Computed values

## PtGe/AlGaAs$_{2}$(110) interface
r2SCAN with HSE06 band edges results
remark: this method failed a lab check: a barrier's change between two contacts on one III–V crystal; this method failed a lab check: a barrier's change between two nitrides or other such compounds on Si or Ge
φ$_{Bn}$: 1.00 eV
φ$_{Bp}$: 0.73 eV

## interstitial H at the interface of Al(001) with As-terminated GaAs(001), 1.56×10¹⁴ cm⁻²
HSE06 results
remark: an idealized interface; the same calculation in r2SCAN failed its lab check on Si and Ge
electron injection barrier at the contact: 0.70 eV
Schottky barrier height for holes: 0.65 eV

## CuTe/AlN(0001) interface
r2SCAN with HSE06 band edges results
remark: this method failed its lab check
φ$_{Bn}$: 1.69 eV
φ$_{Bp}$: 3.92 eV

## Cd(0001) in contact with B$_{2}$O$_{3}$(01−11)
r2SCAN+rVV10 with HSE06 band edges results
φ$_{Bn}$: 2.74 eV

## PtSn/Ge(111) interface
r2SCAN with HSE06 band edges results
remark: this method failed its lab check
φ$_{Bn}$: 0.76 eV
φ$_{Bp}$: -0.11 eV

## K on diamond(111)
r2SCAN with HSE06 band edges results
remark: this method failed its lab check
φ$_{Bn}$: 3.28 eV
φ$_{Bp}$: 2.02 eV

## Hf$_{5}$Si$_{3}$/Si(111) interface, with Al segregation
r2SCAN with HSE06 band edges results
remark: this method failed its lab check
φ$_{Bn}$: 0.43 eV
φ$_{Bp}$: 0.69 eV

## AuZn on Ge(110)
r2SCAN with HSE06 band edges results
remark: this method failed its lab check
φ$_{Bn}$: 0.69 eV
φ$_{Bp}$: -0.04 eV

## Rh(001) in contact with CaWO$_{4}$(001)
r2SCAN+rVV10 with HSE06 band edges results
φ$_{Bn}$: 1.93 eV

## PtSi/Si(100) interface, with As segregation
r2SCAN with HSE06 band edges results
remark: this method failed its lab check
φ$_{Bn}$: 0.58 eV
φ$_{Bp}$: 0.54 eV

## 1L HfS$_{2}$ contacted by ZrSiTe
r2SCAN+rVV10 with HSE06 band edges results
remark: this method failed a lab check: a barrier's change between two contacts, against spectra
φ$_{Bn}$: 0.29 eV
φ$_{Bp}$: 1.763 eV

## VPd$_{3}$/diamond(100) interface
r2SCAN with HSE06 band edges results
remark: this method failed its lab check
φ$_{Bn}$: 4.04 eV
φ$_{Bp}$: 1.26 eV

## V/InGaAs$_{2}$(110) interface
r2SCAN with HSE06 band edges results
remark: this method failed a lab check: a barrier's change between two contacts on one III–V crystal; this method failed a lab check: a barrier's change between two nitrides or other such compounds on Si or Ge
φ$_{Bn}$: 0.00 eV
φ$_{Bp}$: 0.52 eV

## IrSn$_{2}$/SiGe(100) interface
r2SCAN with HSE06 band edges results
remark: this method failed its lab check
φ$_{Bn}$: 0.84 eV
φ$_{Bp}$: 0.19 eV

## TaN(10-10) [P-6m2]/cubic CoO(100) stack
r2SCAN+rVV10 with HSE06 band edges results
remark: this method failed a lab check: a barrier's change between two metals on one substrate
φ$_{Bn}$: 1.88 eV
φ$_{Bp}$: 1.74 eV

## L12 Ni$_{3}$Si(110)/rhombohedral CuGaO$_{2}$(01-12) stack
r2SCAN+rVV10 with HSE06 band edges results
remark: this method failed a lab check: a barrier's change between two metals on one substrate
φ$_{Bn}$: 0.86 eV
φ$_{Bp}$: 1.58 eV